DFT results

compound	system	method	remark	result
freestanding (001)-oriented tetragonal HfO2 (P42/nmc) thin film with a thickness of 6 cation layers	indexing cell: 3.6 × 3.6 × 5.2 Å, surface substitution: O → 2 F, count on each face: 1 per 25 Å² cell	HSE06 on r2SCAN+rVV10 geometries	not checked against measurements; the film left that phase as it relaxed, and what it became depends on the search	slab excess energy over the bulk crystal and isolated HF and H2O at 0 K, divided by the combined area of both faces -0.320 J m-2; E_rel w.r.t. bulk monoclinic P21/c, HF(g) and H2O(g) at 0 K 70.2 meV per cation; total-energy change per oxygen atom of the bare film replaced by 2 F, with uptake of HF and release of H2O (exothermic if negative) -2.616 eV; absolute electrostatic potential energy difference between the vacuum regions on either side of the slab 0.00 eV
a free-standing (111) film of 5 cation layers cut from polar orthorhombic (Pca21) Hf0.5Zr0.5O2	polar axis c, Hf and Zr in alternate planes, with 4 × (O replaced by 2 F) on each face per 45 Å² cell	one-shot HSE06 on r2SCAN+rVV10 orbitals and geometries	not checked against measurements; includes the effect of the field from its faces' net charge	slab excess energy over the bulk crystal and isolated HF and H2O at 0 K, divided by the combined area of both faces -0.773 J m-2; E_rel w.r.t. bulk monoclinic P21/c, HF(g) and H2O(g) at 0 K -152.9 meV per cation; total-energy change per oxygen atom of the bare film replaced by 2 F, with uptake of HF and release of H2O (exothermic if negative) -1.465 eV
polar o-phase (Pca21) ZrO2 (100) film with 6 layers of metal ions and vacuum on both sides	clean slab with relaxed in-plane lattice vectors, areas from the initial (as-cut) cell, polar axis along [001]	PBEsol on r2SCAN+rVV10 geometries	not checked against measurements; the film left that phase as it relaxed, and what it became depends on the search	surface excess energy per unit area relative to the parent crystal, averaged over both sides 1.039 J m-2; ΔE vs. bulk monoclinic (P21/c) 330.6 meV per cation; absolute electrostatic potential energy difference between the vacuum regions on either side of the slab 0.00 eV